First-principles data

## monoclinic Al2Te3 (aluminum telluride) (space group Cc), carriers: holes
HSE06 hybrid DFT results
mh* in the lightest direction (HSE06): 0.26 m_e
HSE06 hole effective mass along the heaviest direction: 2.16 m_e
assured m*_DOS,h (HSE06): 0.65 m_e
valence band complexity factor Nv*K* from HSE06: 1.3
assured HSE06 complexity factor for holes: 1.3
minimum same-k energy spacing between the topmost valence band and the next near the valence band maximum in HSE06: 0.18 eV

## monoclinic ordered BeTe0.2S0.8 (space group P21), carriers: holes
HSE06 hybrid DFT results
mh* in the lightest direction (HSE06): 0.62 m_e
HSE06 hole effective mass along the heaviest direction: 1.51 m_e
assured m*_DOS,h (HSE06): 0.83 m_e
valence band complexity factor Nv*K* from HSE06: 0.9
assured HSE06 complexity factor for holes: 0.9
minimum same-k energy spacing between the topmost valence band and the next near the valence band maximum in HSE06: 0.10 eV

## triclinic GaAgSi3H2Cl3 (space group P-1), carriers: holes
HSE06 hybrid DFT results
mh* in the lightest direction (HSE06): 0.31 m_e
assured m*_DOS,h (HSE06): 1.32 m_e
valence band complexity factor Nv*K* from HSE06: 3.8
assured HSE06 complexity factor for holes: 3.8
minimum same-k energy spacing between the topmost valence band and the next near the valence band maximum in HSE06: 0.04 eV

## orthorhombic ZnMg23Sb4As4N8 (space group Amm2), carriers: holes
HSE06 hybrid DFT results
mh* in the lightest direction (HSE06): 0.33 m_e
HSE06 hole effective mass along the heaviest direction: 0.56 m_e
assured m*_DOS,h (HSE06): 0.51 m_e
valence band complexity factor Nv*K* from HSE06: 1.2
assured HSE06 complexity factor for holes: 1.2
minimum same-k energy spacing between the topmost valence band and the next near the valence band maximum in HSE06: 0.03 eV

## orthorhombic AlMg7SbTe7 (space group Pmm2), carriers: holes
HSE06 hybrid DFT results
mh* in the lightest direction (HSE06): 0.33 m_e
HSE06 hole effective mass along the heaviest direction: 7.72 m_e
assured m*_DOS,h (HSE06): 1.05 m_e
valence band complexity factor Nv*K* from HSE06: 1.6
assured HSE06 complexity factor for holes: 1.6
minimum same-k energy spacing between the topmost valence band and the next near the valence band maximum in HSE06: 0.03 eV

## orthorhombic ordered BeTe0.25Se0.75 (space group Pmn21), carriers: holes
HSE06 hybrid DFT results
mh* in the lightest direction (HSE06): 0.33 m_e
HSE06 hole effective mass along the heaviest direction: 1.08 m_e
assured m*_DOS,h (HSE06): 0.51 m_e
valence band complexity factor Nv*K* from HSE06: 1.0
assured HSE06 complexity factor for holes: 1.0
minimum same-k energy spacing between the topmost valence band and the next near the valence band maximum in HSE06: 0.10 eV

## B3PS3 (space group C2221), carriers: holes
HSE06 hybrid DFT results
mh* in the lightest direction (HSE06): 0.65 m_e
HSE06 hole effective mass along the heaviest direction: 0.80 m_e
assured m*_DOS,h (HSE06): 0.83 m_e
valence band complexity factor Nv*K* from HSE06: 1.2
assured HSE06 complexity factor for holes: 1.2
minimum same-k energy spacing between the topmost valence band and the next near the valence band maximum in HSE06: 0.05 eV

## orthorhombic CuAlTe2 (copper aluminum ditelluride) (space group Pmc21), carriers: holes
HSE06 hybrid DFT results
mh* in the lightest direction (HSE06): 0.24 m_e
HSE06 hole effective mass along the heaviest direction: 0.91 m_e
assured m*_DOS,h (HSE06): 0.43 m_e
valence band complexity factor Nv*K* from HSE06: 1.0
assured HSE06 complexity factor for holes: 1.0
minimum same-k energy spacing between the topmost valence band and the next near the valence band maximum in HSE06: 0.10 eV

## orthorhombic Sn2Ag2CaCl8 (space group Pnn2), carriers: holes
HSE06 hybrid DFT results
mh* in the lightest direction (HSE06): 0.44 m_e
HSE06 hole effective mass along the heaviest direction: 1.98 m_e
assured m*_DOS,h (HSE06): 0.68 m_e
valence band complexity factor Nv*K* from HSE06: 1.2
assured HSE06 complexity factor for holes: 1.2
minimum same-k energy spacing between the topmost valence band and the next near the valence band maximum in HSE06: 0.11 eV

## hexagonal Mg2CaTe3 (space group P63/mmc), carriers: holes
HSE06 hybrid DFT results
mh* in the lightest direction (HSE06): 0.24 m_e
HSE06 hole effective mass along the heaviest direction: 1.04 m_e
assured m*_DOS,h (HSE06): 0.53 m_e
valence band complexity factor Nv*K* from HSE06: 1.1
assured HSE06 complexity factor for holes: 1.1
minimum same-k energy spacing between the topmost valence band and the next near the valence band maximum in HSE06: 0.04 eV

## monoclinic TlGaTe2 (thallium gallium telluride) (space group C2/c), carriers: holes
HSE06 hybrid DFT results
mh* in the lightest direction (HSE06): 0.20 m_e
HSE06 hole effective mass along the heaviest direction: 0.48 m_e
assured m*_DOS,h (HSE06): 0.32 m_e
valence band complexity factor Nv*K* from HSE06: 1.0
assured HSE06 complexity factor for holes: 1.0
minimum same-k energy spacing between the topmost valence band and the next near the valence band maximum in HSE06: 0.33 eV

## monoclinic AgGeH2SI3 (space group Cc), carriers: holes
HSE06 hybrid DFT results
mh* in the lightest direction (HSE06): 0.46 m_e
HSE06 hole effective mass along the heaviest direction: 0.76 m_e
assured m*_DOS,h (HSE06): 0.58 m_e
valence band complexity factor Nv*K* from HSE06: 0.9
assured HSE06 complexity factor for holes: 0.9
minimum same-k energy spacing between the topmost valence band and the next near the valence band maximum in HSE06: 0.20 eV

## SrAl2Te4 (space group P4/nbm), carriers: holes
HSE06 hybrid DFT results
mh* in the lightest direction (HSE06): 0.28 m_e
HSE06 hole effective mass along the heaviest direction: 1.11 m_e
assured m*_DOS,h (HSE06): 0.77 m_e
valence band complexity factor Nv*K* from HSE06: 1.6
assured HSE06 complexity factor for holes: 1.6
minimum same-k energy spacing between the topmost valence band and the next near the valence band maximum in HSE06: 0.10 eV

## Ag4Zn7Al4GeTe16 (space group P-4), carriers: holes
HSE06 hybrid DFT results
mh* in the lightest direction (HSE06): 0.60 m_e
HSE06 hole effective mass along the heaviest direction: 2.58 m_e
assured m*_DOS,h (HSE06): 0.79 m_e
valence band complexity factor Nv*K* from HSE06: 1.0
assured HSE06 complexity factor for holes: 1.0
minimum same-k energy spacing between the topmost valence band and the next near the valence band maximum in HSE06: 1.27 eV

## Mg4InSbTe4 (space group Imm2), carriers: holes
HSE06 hybrid DFT results
mh* in the lightest direction (HSE06): 0.20 m_e
HSE06 hole effective mass along the heaviest direction: 12.18 m_e
assured m*_DOS,h (HSE06): 0.94 m_e
valence band complexity factor Nv*K* from HSE06: 2.4
assured HSE06 complexity factor for holes: 2.4
minimum same-k energy spacing between the topmost valence band and the next near the valence band maximum in HSE06: 0.11 eV

## monoclinic ZnCdRb2H2Te2 (space group P21/m), carriers: holes
HSE06 hybrid DFT results
mh* in the lightest direction (HSE06): 0.27 m_e
assured m*_DOS,h (HSE06): 2.45 m_e
valence band complexity factor Nv*K* from HSE06: 6.5
assured HSE06 complexity factor for holes: 5.6
minimum same-k energy spacing between the topmost valence band and the next near the valence band maximum in HSE06: 0.10 eV

## orthorhombic AlIn2Mg3P3Se2S (space group Pmn21), carriers: holes
HSE06 hybrid DFT results
mh* in the lightest direction (HSE06): 0.19 m_e
HSE06 hole effective mass along the heaviest direction: 20.64 m_e
assured m*_DOS,h (HSE06): 1.14 m_e
valence band complexity factor Nv*K* from HSE06: 4.3
assured HSE06 complexity factor for holes: 3.7
minimum same-k energy spacing between the topmost valence band and the next near the valence band maximum in HSE06: 0.20 eV

## Hf2N2Te (space group P42/nmc), carriers: holes
HSE06 hybrid DFT results
mh* in the lightest direction (HSE06): 0.35 m_e
HSE06 hole effective mass along the heaviest direction: 5.78 m_e
assured m*_DOS,h (HSE06): 0.52 m_e
valence band complexity factor Nv*K* from HSE06: 7.5
assured HSE06 complexity factor for holes: 1.3
minimum same-k energy spacing between the topmost valence band and the next near the valence band maximum in HSE06: 0.00 eV

## triclinic SnAg4Ge3P4H12I8Br4 (space group P1), carriers: holes
HSE06 hybrid DFT results
mh* in the lightest direction (HSE06): 0.33 m_e
HSE06 hole effective mass along the heaviest direction: 1.32 m_e
assured m*_DOS,h (HSE06): 0.57 m_e
valence band complexity factor Nv*K* from HSE06: 1.1
assured HSE06 complexity factor for holes: 1.1
minimum same-k energy spacing between the topmost valence band and the next near the valence band maximum in HSE06: 0.39 eV

## orthorhombic Be2MgTe3 (space group Cmc21), carriers: holes
HSE06 hybrid DFT results
mh* in the lightest direction (HSE06): 0.40 m_e
HSE06 hole effective mass along the heaviest direction: 0.86 m_e
assured m*_DOS,h (HSE06): 0.51 m_e
valence band complexity factor Nv*K* from HSE06: 0.9
assured HSE06 complexity factor for holes: 0.9
minimum same-k energy spacing between the topmost valence band and the next near the valence band maximum in HSE06: 0.04 eV

## trigonal HfZnN2 (space group P3m1), carriers: holes
HSE06 hybrid DFT results
mh* in the lightest direction (HSE06): 0.45 m_e
HSE06 hole effective mass along the heaviest direction: 1.62 m_e
assured m*_DOS,h (HSE06): 0.61 m_e
valence band complexity factor Nv*K* from HSE06: 1.1
assured HSE06 complexity factor for holes: 1.1
minimum same-k energy spacing between the topmost valence band and the next near the valence band maximum in HSE06: 0.09 eV

## Be2Ga5P5Se2 (space group Imm2), carriers: holes
HSE06 hybrid DFT results
mh* in the lightest direction (HSE06): 0.15 m_e
HSE06 hole effective mass along the heaviest direction: 36.78 m_e
assured m*_DOS,h (HSE06): 0.77 m_e
valence band complexity factor Nv*K* from HSE06: 3.2
assured HSE06 complexity factor for holes: 3.2
minimum same-k energy spacing between the topmost valence band and the next near the valence band maximum in HSE06: 0.10 eV